First-principles data

Au5Ag4Al (P4/mmm, tetragonal) by EAM (force field) (remark: doubtful: it relaxed to a cell whose proportions differ from the given one's by over 8%) => shear modulus (Hill average) 32.63 GPa, Young's modulus (Hill average) 90.43 GPa, elastic constant C11 200.2 GPa, elastic constant C12 95.00 GPa, elastic constant C13 116.2 GPa, elastic constant C33 142.1 GPa
Ba2GeNAs(010) slab (P2_1/m, monoclinic), film thickness 10.4 Å by PBEsol => electron affinity 2.8 eV
ordered PbS0.75Te0.25 (Amm2, orthorhombic), point defect V_Te^{×}, 32 atoms/cell by DD-RSH-CAM => calculated gap between filled and empty levels 0.147 eV
Ca4Cu2SO5 (C2/m, monoclinic) by MACE-MPA-0 (machine-learned potential) => elastic Debye temperature 470.8 K
LiHSe (lithium hydrogen selenide) (Cc, monoclinic), point defect As_Se, substitution level 1/24 by HSE06 => lattice constant a 5.880 Å, lattice constant b 5.892 Å, lattice constant c 6.377 Å, mean distance from the doped site to its nearest neighbour 1.535 Å, change in volume per atom 0.295 %
MnFe4Ni15 (P4/mmm, tetragonal) by r²SCAN+rVV10 => density of states within about 0.4 eV of the Fermi level 0.568 states/eV per atom, spin polarisation near the Fermi level -47.49 %, largest spin moment on one atom 3.648 μB
Ti5In2Bi (I4/mmm) by r²SCAN => density of states within about 0.4 eV of the Fermi level 0.876 states/eV per atom
LaHI2, point defect V_H^{×} in a sheet, vs. pure elements, 64 atoms/cell by PBEsol => defect formation energy 1.1 eV
SrPdSi(001) slab (P2_13, cubic), film thickness 9.7 Å by HSE06 (remark: doubtful: it includes the strain energy of another functional's geometry) => surface energy 1.1 J/m²
Mg4Zn3O7 (Imm2, orthorhombic) by r²SCAN => energy of formation -2.4 eV per atom
La3CuO6(110) slab (P2/m, monoclinic), film thickness 9.5 Å by EV93 => calculated smallest direct gap 0.862 eV
Ba4SrAu2O8 (I4/mmm, tetragonal), point defect H_i^{×}, 60 atoms/cell by r²SCAN => largest shift of a host atom 0.733 Å
Cs2CdI4 (cesium tetraiodocadmate) (P2_1/m, monoclinic), point defect Ga_Cd, substitution level 1/4 by r²SCAN => substitution energy 1.3 eV
YCoGa (P31m, trigonal), point defect Al_Ga, substitution level 1/9 by HSE06 (remark: doubtful: the cells may differ in a second way, such as a distortion that only some of them made, so their differences needn't come from the stated change) => density of states within about 0.4 eV of the Fermi level 0.477 states/eV per atom
Cs3GaF6 (R-3) by HSE06 => lattice constant a 6.782 Å, lattice constant c 15.97 Å, density 4.561 g/cm³, mean distance to the nearest neighbour 2.239 Å, shortest distance between two atoms 1.911 Å
CaSc4Zn5(101) slab (P4/mmm, tetragonal), film thickness 13.2 Å by HSE06 => calculated band gap 0.0 eV
In3AsSb2 (P1, triclinic), point defect Sb_In^{×} (next to 3 As, 2 In and 1 Sb), 36 atoms/cell by HSE06 => density of states within about 0.4 eV of the Fermi level 0.357 states/eV per atom
AuCuIn4 (P4/mmm, tetragonal), point defect V_Cu^{×}, 24 atoms/cell by HSE06 => density of states within about 0.4 eV of the Fermi level 0.305 states/eV per atom
IrCoCu2Al6 (P3m1, trigonal) by SevenNet-l3i5 (machine-learned potential) => shear modulus (Hill average) 43.03 GPa, Young's modulus (Hill average) 115.9 GPa, elastic constant C11 180.4 GPa, elastic constant C12 103.1 GPa, elastic constant C13 84.16 GPa, elastic constant C33 236.3 GPa
HfTeH2(11-20) slab (R3m, rhombohedral), film thickness 10.6 Å by HSE06 => surface energy 0.6 J/m²
NiAgCu5 (R3m, rhombohedral) by MACE-MPA-0 (machine-learned potential) => volume 13 Å³ per atom
orthorhombic gersdorffite (nickel arsenic sulfide) by r²SCAN => lattice constant a 5.677 Å, lattice constant b 5.677 Å, lattice constant c 5.667 Å, density 6.025 g/cm³, mean distance to the nearest neighbour 2.311 Å, shortest distance between two atoms 2.304 Å [experiment: NiAsS (phase not stated): density = 5.9 g/cm³]
SnGe5S6, 2D sheet by PBE0@PBE => calculated band gap 2.6 eV
Cs4HF3 (Pm-3m), neutral H vacancy, 32-atom cell, from the pure elements by r²SCAN+rVV10 => defect formation energy 1.1 eV
ordered Mg1.5Zn0.5GeO4 (R-3m, rhombohedral), point defect Sb_Ge, substitution level 1/4 by LDA (remark: doubtful: it includes the strain energy of another functional's geometry) => substitution energy 2.7 eV
PdIn2 (Fm-3m, cubic) by MACE-MPA-0 (machine-learned potential) (remark: without LO-TO splitting) => top optical phonon 133 cm⁻¹
CoPd2 (C2/m) by HSE06 => calculated band gap 0.0 eV
HfSnO4 (Pmmm, orthorhombic), point defect Cl_O (next to 1 Hf and 2 Sn), doped with 3.12% chlorine by HSE06 => calculated widest gap near the Fermi level 3.308 eV, calculated gap between filled and empty levels 0.000 eV
LaAg4Zn (F-43m, cubic), point defect Zr_La, substitution level 1/4 by PBEsol => lattice constant a 7.732 Å, mean distance from the doped site to its 16 nearest neighbours 3.140 Å, change in volume per atom -2.271 %
B20 NiSi (P213), (001) surface, 8.9 Å film by PBEsol => density of states within about 0.2 eV of the Fermi level 0.313 states/eV per atom
CrMnRuAs (F-43m, cubic) by PET-OMat-S (machine-learned potential) => volume 13 Å³ per atom
VCrB2 (Amm2, orthorhombic), point defect Ti_V, substitution level 1/7 by PBEsol => substitution energy -0.2 eV